Computed values

crystal, system, theory, remark, result
a-In–Ga–Zn–O with cation ratio In:Ga:Zn = 2:1:1, "In atom (bonded to 6 O; to 5 O without the defect; 2.56 Å from the defect) at interstitial H (charge +1; as a hydroxyl; nearest metals Zn at 2.5 Å, In at 2.6 Å, In at 2.7 Å, In at 2.9 Å and In at 3.2 Å)", HSE06 on r2SCAN geometries, "such values missed their lab check, which had only other elements; a learned potential made the glass", C_Q (e²qQ/h) of ¹¹⁵In 248 MHz
a-In–Ga–Zn–O with cation ratio In:Ga:Zn = 4:1:1, "In atom (bonded to 5 O at 2.04 to 2.30 Å), defect-free, quenched sample 2", DFT-r2SCAN, "such values missed their lab check, which had only other elements; a learned potential made the glass", C_Q (e²qQ/h) of ¹¹⁵In 339 MHz; electric field gradient asymmetry parameter 0.44
amorphous InGaZnO₄ with a low mass density of 5.53 g cm⁻³, "In atom (bonded to 5 O; to 6 O without the defect; 2.47 Å from the defect) at an O vacancy (charge 0; the missing O was bonded to 2 In and 1 Ga; nearest metals In at 1.5 Å, Ga at 1.7 Å, In at 2.5 Å, Zn at 3.2 Å and In at 3.5 Å)", HSE06 on r2SCAN geometries, "such values missed their lab check, which had only other elements; a learned potential made the glass", C_Q (e²qQ/h) of ¹¹⁵In 181 MHz
a-In-Ga-O (cation ratio In:Ga = 3:1), "In atom (bonded to 6 O; 2.91 Å from the defect) at interstitial H (charge +1; as a hydroxyl; nearest metals In at 2.5 Å, In at 2.6 Å, In at 2.8 Å, In at 2.9 Å and In at 2.9 Å)", HSE06 on r2SCAN geometries, "such values missed their lab check, which had only other elements; a learned potential made the glass", C_Q (e²qQ/h) of ¹¹⁵In 148 MHz
amorphous In2O3, "In atom (bonded to 4 O; to 6 O without the defect; 3.09 Å from the defect) at an O vacancy holding two H (charge 0; as two H on metals; the missing O was bonded to 4 In; nearest metals In at 1.8 Å, In at 2.4 Å, In at 2.5 Å, In at 3.1 Å and In at 3.7 Å)", LAK on r2SCAN geometries, "such values missed their lab check, which had only other elements; a learned potential made the glass", C_Q (e²qQ/h) of ¹¹⁵In 222 MHz
a-In–Ga–Zn–O with cation ratio In:Ga:Zn = 3:1:1, "In atom (bonded to 6 O; 3.84 Å from the defect) at an O vacancy (charge 0; the missing O was bonded to 3 In and 1 Ga; nearest metals In at 1.7 Å, Ga at 1.7 Å, In at 2.6 Å, In at 2.8 Å and In at 3.5 Å)", DFT-r2SCAN, "such values missed their lab check, which had only other elements; a learned potential made the glass", C_Q (e²qQ/h) of ¹¹⁵In -182 MHz; electric field gradient asymmetry parameter 0.84
a-In-Zn-O (cation ratio In:Zn = 5:1), "In atom (bonded to 6 O at 2.13 to 2.24 Å), defect-free, quenched sample 1", LAK on r2SCAN geometries, "such values missed their lab check, which had only other elements; a learned potential made the glass", C_Q (e²qQ/h) of ¹¹⁵In -161 MHz
a-In-Ga-O (cation ratio In:Ga = 1:1), "In atom (bonded to 5 O at 2.08 to 2.19 Å), defect-free, quenched sample 4", HSE06 on r2SCAN geometries, "such values missed their lab check, which had only other elements; a learned potential made the glass", C_Q (e²qQ/h) of ¹¹⁵In 154 MHz
a-In-Zn-O (cation ratio In:Zn = 1:1), "In atom (bonded to 5 O; 3.73 Å from the defect) at interstitial H (charge -1; as H on metal; nearest metals Zn at 1.6 Å, In at 2.1 Å, In at 2.3 Å, Zn at 2.6 Å and Zn at 3.1 Å)", DFT-r2SCAN, "such values missed their lab check, which had only other elements; a learned potential made the glass; usually not the lowest form at this charge; includes a lasting rearrangement of the glass", C_Q (e²qQ/h) of ¹¹⁵In 219 MHz; electric field gradient asymmetry parameter 0.56
a-In–Ga–Zn–O with cation ratio In:Ga:Zn = 2:1:2, "In atom (bonded to 5 O; to 6 O without the defect; 4.00 Å from the defect) at an O vacancy (charge +2; the missing O was bonded to 3 In; nearest metals In at 2.2 Å, In at 2.9 Å, In at 3.0 Å, Zn at 3.1 Å and Ga at 3.6 Å)", HSE06 on r2SCAN geometries, "such values missed their lab check, which had only other elements; a learned potential made the glass; the sign means little, as η is near 1", C_Q (e²qQ/h) of ¹¹⁵In 201 MHz
a-In–Ga–Zn–O with cation ratio In:Ga:Zn = 1:1:2, "In atom (bonded to 5 O; 3.80 Å from the defect) at interstitial H (charge -1; as H on metal; nearest metals Zn at 1.7 Å, In at 2.0 Å, Zn at 2.5 Å, Ga at 3.1 Å and Zn at 3.1 Å)", DFT-r2SCAN, "such values missed their lab check, which had only other elements; a learned potential made the glass; usually not the lowest form at this charge; the sign means little, as η is near 1", C_Q (e²qQ/h) of ¹¹⁵In 183 MHz; electric field gradient asymmetry parameter 0.96
a-In–Ga–Zn–O with cation ratio In:Ga:Zn = 3:1:2, "In atom (bonded to 5 O; 3.96 Å from the defect) at an O vacancy (charge +2; the missing O was bonded to 1 In, 1 Ga and 2 Zn; nearest metals Zn at 2.0 Å, Zn at 2.3 Å, In at 2.6 Å, Ga at 2.6 Å and In at 3.3 Å)", DFT-r2SCAN, "such values missed their lab check, which had only other elements; a learned potential made the glass", C_Q (e²qQ/h) of ¹¹⁵In -153 MHz; electric field gradient asymmetry parameter 0.81
a-In–Ga–Zn–O with cation ratio In:Ga:Zn = 1:3:2, "In atom (bonded to 5 O; 3.85 Å from the defect) at interstitial H (charge +1; as a hydroxyl; nearest metals Ga at 2.5 Å, Ga at 2.6 Å, In at 2.9 Å, In at 3.3 Å and Zn at 3.5 Å)", DFT-r2SCAN, "such values missed their lab check, which had only other elements; a learned potential made the glass; the sign means little, as η is near 1", C_Q (e²qQ/h) of ¹¹⁵In 230 MHz; electric field gradient asymmetry parameter 0.96
a-In–Ga–Zn–O with cation ratio In:Ga:Zn = 1:1:4, "In atom (bonded to 5 O; 3.57 Å from the defect) at interstitial H (charge -1; as H on metal; nearest metals Ga at 1.5 Å, Ga at 2.3 Å, Zn at 2.5 Å, Zn at 3.0 Å and Ga at 3.1 Å)", DFT-r2SCAN, "such values missed their lab check, which had only other elements; a learned potential made the glass; usually not the lowest form at this charge", C_Q (e²qQ/h) of ¹¹⁵In -227 MHz; electric field gradient asymmetry parameter 0.80
a-In–Ga–Zn–O with cation ratio In:Ga:Zn = 2:1:3, "In atom (bonded to 5 O; 3.21 Å from the defect) at interstitial H (charge -1; as a hydroxyl; nearest metals Zn at 2.5 Å, Zn at 2.5 Å, Zn at 2.6 Å, In at 2.7 Å and In at 2.7 Å)", LAK on r2SCAN geometries, "such values missed their lab check, which had only other elements; a learned potential made the glass; metals trap two of the electrons, and in HSE06 such forms are almost never as stable as charge +1; includes a lasting rearrangement of the glass", C_Q (e²qQ/h) of ¹¹⁵In 280 MHz
a-In–Ga–Zn–O with cation ratio In:Ga:Zn = 5:1:3, "In atom (bonded to 6 O; 3.06 Å from the defect) at interstitial H (charge +1; as a hydroxyl; nearest metals Zn at 2.4 Å, In at 2.5 Å, In at 2.8 Å, In at 3.0 Å and In at 3.1 Å)", LAK on r2SCAN geometries, "such values missed their lab check, which had only other elements; a learned potential made the glass", C_Q (e²qQ/h) of ¹¹⁵In -322 MHz
amorphous In-Ga-Zn oxide (In:Ga:Zn = 3:2:1), "In atom (bonded to 5 O; to 6 O without the defect; 2.33 Å from the defect) at an O vacancy (charge 0; the missing O was bonded to 3 In and 1 Ga; nearest metals In at 1.4 Å, Ga at 2.1 Å, In at 2.3 Å, In at 2.6 Å and Zn at 3.3 Å)", DFT-r2SCAN, "such values missed their lab check, which had only other elements; a learned potential made the glass; it may ionize in a larger cell", C_Q (e²qQ/h) of ¹¹⁵In 205 MHz; electric field gradient asymmetry parameter 0.70
a-In–Ga–Zn–O with cation ratio In:Ga:Zn = 4:2:3, "In atom (bonded to 5 O; to 6 O without the defect; 2.44 Å from the defect) at an O vacancy (charge 0; the missing O was bonded to 4 In; nearest metals In at 2.2 Å, In at 2.2 Å, In at 2.4 Å, In at 2.4 Å and In at 3.1 Å)", LAK on r2SCAN geometries, "such values missed their lab check, which had only other elements; a learned potential made the glass", C_Q (e²qQ/h) of ¹¹⁵In 371 MHz
a-In–Ga–Zn–O with cation ratio In:Ga:Zn = 2:2:1, "In atom (neighbours O at 2.12, 2.16, 2.16 and 2.18 Å; H at 1.75 Å; nearest metal Ga at 3.24 Å; 1.75 Å from the defect) at interstitial H (charge -1; as H on metal; nearest metals In at 1.7 Å, Ga at 2.5 Å, Ga at 2.6 Å, Zn at 3.2 Å and Ga at 3.3 Å)", DFT-r2SCAN, "such values missed their lab check, which had only other elements; a learned potential made the glass; usually not the lowest form at this charge; includes a lasting rearrangement of the glass", C_Q (e²qQ/h) of ¹¹⁵In -379 MHz; electric field gradient asymmetry parameter 0.38
a-In-Zn-O (cation ratio In:Zn = 2:1), "In atom (bonded to 6 O; 3.48 Å from the defect) at an O vacancy holding one H (charge +1; as H on metal; the missing O was bonded to 4 In; nearest metals In at 2.1 Å, In at 2.2 Å, In at 2.6 Å, In at 3.0 Å and In at 3.5 Å)", LAK on r2SCAN geometries, "such values missed their lab check, which had only other elements; a learned potential made the glass; the sign means little, as η is near 1", C_Q (e²qQ/h) of ¹¹⁵In 184 MHz
a-In-Ga-O (cation ratio In:Ga = 2:1), "In atom (bonded to 6 O; 2.38 Å from the defect) at interstitial H (charge +1; as a hydroxyl; nearest metals In at 2.4 Å, In at 2.6 Å, In at 2.7 Å, In at 2.7 Å and Ga at 2.9 Å)", HSE06 on r2SCAN geometries, "such values missed their lab check, which had only other elements; a learned potential made the glass; the sign means little, as η is near 1", C_Q (e²qQ/h) of ¹¹⁵In -93 MHz
a-In–Ga–Zn–O with cation ratio In:Ga:Zn = 10:1:1, "In atom (bonded to 5 O; to 6 O without the defect; 2.22 Å from the defect) at an O vacancy (charge +2; the missing O was bonded to 3 In; nearest metals In at 1.9 Å, In at 2.2 Å, In at 2.6 Å, In at 3.5 Å and In at 3.7 Å)", LAK on r2SCAN geometries, "such values missed their lab check, which had only other elements; a learned potential made the glass; the structure isn't a minimum in HSE06; includes a lasting rearrangement of the glass", C_Q (e²qQ/h) of ¹¹⁵In -155 MHz